First-principles data

r2SCAN meta-GGA predicts that an O atom (bonded to 1 In, 1 Ga and 1 Zn; 3.14 Å from the defect) at an O vacancy holding one H (charge +1; as H on metal; the missing O was bonded to 2 In and 1 Ga; nearest metals Ga at 1.7 Å, In at 2.2 Å, In at 2.3 Å, Ga at 3.0 Å and Zn at 3.1 Å) in low-density a-InGaZnO4 (ρ = 4.75 g/cm³) (remark: such values missed their lab check; a learned potential made the glass) has an electric quadrupole coupling constant C_Q of the O-17 nucleus of -3.73 MHz and a η (EFG) of 0.42. rev-vdW-DF2 predicts that the band of the scissor of CH2 bonded to C and N (mixed with the antisymmetric deformation of CH3 bonded to C; antisymmetric deformation of CH3 bonded to N; 2 modes per cell) at the reacting site after the step Si-H* + Hf(NEtMe)4 → Si-Hf(NEtMe)3* + HNEtMe on H-terminated Si(100)-(2×1) (one H per dimer atom) (1.2 nm² surface cell) (remark: not checked against measurements; the product may have lower forms) has an IIR per cell (E ⊥ surface) of 1.9 km/mol. rev-vdW-DF2 gives the band of the Ru-C stretch of CH bonded to two C and Ru (mixed with the antisymmetric Ru-C stretch of C bonded to two C and three Ru; one mode per cell) at the reacting site after the step RuCp2 → C10H9Ru* + H* (RuCp2 dissociates at a C-H bond of a ring) on Ru(0001) + 1/4 ML O (hcp hollows, 2×2) (1.0 nm² surface cell) (remark: such values missed their lab check in r2SCAN+rVV10; the product may have lower forms) a harmonic frequency of 449 cm-1. PBE0-D3(BJ)//ωB97X-D3(BJ) predicts that the gas-phase dissociative ionization e⁻ + Cu(OH)(iPr-amd) → Cu(OH) + iPr-amd⁺ (rearranged) + 2 e⁻ (iPr-amd: N,N'-diisopropylacetamidinato) (remark: not checked against measurements) has a minimum energy thermochemically required for the reaction at 0 K of 8.48 eV. RPBE on rescaled r2SCAN geometries predicts that the Ti_Nb-O_i pair in cubic Nb [#229] (supercell of 108 sites, pair distance 2.15 Å, 4 shared host neighbours, O with 5 neighbouring Nb) (remark: not checked against measurements) has a binding energy Eb (positive values indicate an attractive interaction) of 0.205 eV. r2SCAN meta-GGA predicts that interstitial H in amorphous In-Sn-Zn oxide (In:Sn:Zn = 4:1:1) (mean over O sites bonded to 2 In + 1 Sn) (remark: a learned potential made the glass; not checked against measurements) has an energy relative to the average O site, charge +1 of -0.19 eV. r2SCAN meta-GGA gives an In atom (bonded to 5 O and 1 H; to 6 O without the defect; 2.16 Å from the defect) at an O vacancy holding one H (charge +1; as H on metal; the missing O was bonded to 2 In and 2 Ga; nearest metals Ga at 2.0 Å, In at 2.0 Å, In at 2.2 Å, Ga at 2.5 Å and Ga at 3.7 Å) in amorphous oxide of In and Ga in the atomic ratio 2:1 (remark: such values missed their lab check, which had only other elements; a learned potential made the glass) a ¹¹⁵In quadrupole coupling C_Q (eQV_zz/h) of -186 MHz and a η (EFG) of 0.79. HSE06 hybrid DFT predicts that the hafnium–magnesium complex (Hf_Ga–Mg_Ga) in monoclinic Ga2O3 (charge +1, spin 1/2, on the Ga site with 6 O at a mean 2.00 Å and the Ga site with 6 O at a mean 2.00 Å, about C1 symmetry, nucleus: O with 3 Ga at 1.85 to 1.93 Å, 2.75 Å from the atom with the most spin) has a ¹⁷O HFC principal value Aii (lowest in magnitude) of 0.68 MHz, an intermediate-magnitude principal value of the ¹⁷O hyperfine tensor of 0.86 MHz, a ¹⁷O A-tensor eigenvalue of largest magnitude of -18.1 MHz and a core-polarization contribution to the ¹⁷O isotropic hyperfine coupling constant of 4.95 MHz. DD-r2SCAN predicts that manganese substituting for indium (Mn_In) in bixbyite In2O3 (6-fold O-coordinated In site, mean distance 2.18 Å, total magnetic moment 3 μB for q = +1 and 4 μB for q = 0, metastable configuration for q = 0) has a (0/+) charge transition level above the VBM of 2.20 eV and a (0/+) charge transition level below the CBM of 1.32 eV. r2SCAN+rVV10 predicts that an MFM capacitor at V = 0 (film: Pca21 HfO2 (111), both electrodes: Ru (0001)) (10 cation planes thick, hcp Ru strained to fit the film, abrupt single-domain model, polarization counted from cubic fluorite, planes counted from the interface that the polarization points away from) (remark: not checked against measurements) has a polar cation–anion off-centring along the film normal in cation layer 7 of 0.17 Å, a polar cation–anion off-centring along the film normal in cation layer 8 of 0.18 Å, a polar cation–anion off-centring along the film normal in cation layer 9 of 0.17 Å and a polar cation–anion off-centring along the film normal in cation layer 10 of 0.22 Å. HSE06 hybrid DFT predicts that the yttrium–hydrogen complex (Y_Hf–H_i) in ordered Hf0.5Zr0.5O2 [#7] (polar orthorhombic phase, Hf and Zr in alternate (001) planes, charge -1, spin 1/2, about C1 symmetry, nucleus: O with 1 Hf at 2.10 Å, 2 Zr at 2.13 to 2.20 Å and 1 Y at 2.38 Å, 2.2 Å from the atom with the most spin) (remark: this charge is never the stable one) has an isotropic part of the ¹⁷O hyperfine tensor of -8.92 MHz, an electron–nuclear dipolar coupling constant T for ¹⁷O (A∥ = A_iso + 2T) of -5.65 MHz, an electric quadrupole interaction constant eQV_zz/h of O-17 of 1.76 MHz, a quadrupole asymmetry parameter of 0.71, an integrated spin magnetization in the atom's Voronoi volume of 0.052 electrons and a spin-up minus spin-down s occupation in the atom's PAW sphere of 0.001 electrons. r2SCAN meta-GGA predicts that an O atom (bonded to 3 Ga at 1.86 to 1.95 Å) in amorphous multicomponent oxide with In, Ga and Zn cations in a mole ratio of 1:4:1 (defect-free, melt-quenched sample 4) (remark: such values missed their lab check; a learned potential made the glass) has an electric quadrupole coupling constant C_Q of the O-17 nucleus of 4.20 MHz and a η (EFG) of 0.45.